DFT results

Mo9NiSi6 (C2) by r2SCAN meta-GGA → density of states N(E) averaged over approximately E_F ± 0.4 eV 0.572 states/eV per atom
YAu2Si2 (I4/mmm), tin atom occupying a silicon lattice site, 1 in 10 by LAK → density of states N(E) averaged over approximately E_F ± 0.4 eV 0.227 states/eV per atom
Na2LaSbTe2S2 (P2/m) by PET-OMAD-S (machine-learned potential) → bulk modulus K 23 GPa
TaNb2MoCo8 (P3m1), iridium atom occupying a cobalt lattice site (site 2 of 4), 1 in 24 by GGA-PBEsol → density of states N(E) averaged over approximately E_F ± 0.4 eV 1.469 states/eV per atom, spin polarization near the Fermi level -3.09 %, largest local magnetic moment (spin contribution) 0.423 μB
RuAgO3 (Pmmm), neutral oxygen vacancy (2-fold site), 30-atom cell, from the pure elements by HSE06 hybrid DFT (remark: doubtful: it includes the strain energy of another functional's geometry) → formation enthalpy 2.89 eV
HfNbCr4 (F-43m), Co substituting for Cr, 1 in 16 by vdW-DF2 → density of states N(E) averaged over approximately E_F ± 0.4 eV 1.068 states/eV per atom
CaZrTi2O7 (C2), F substituting for O (site 3 of 4), 1 in 21 by SevenNet-0+D3(BJ) (machine-learned potential) → substitution energy 0.26 eV
Mn2PdAu3 (Cmmm), neutral Au-on-Pd antisite, 36-atom cell, from the pure elements by r2SCAN+rVV10 (remark: doubtful: it includes the strain energy of another functional's geometry) → formation enthalpy 0.52 eV
Ti4CuZn(110) slab (P4/mmm), 6.2 Å film by GGA-PBEsol → electron work function 4.03 eV
Ti3AuAl2 (Cmmm) by GGA-PBEsol → bulk modulus K 136 GPa
tantalum (P6_3/mmc) by HSE06 hybrid DFT → density of states N(E) averaged over approximately E_F ± 0.4 eV 0.502 states/eV per atom
FeAl2 (Fddd) by r2SCAN+rVV10 → calculated electronic gap between occupied and empty levels 0.367 eV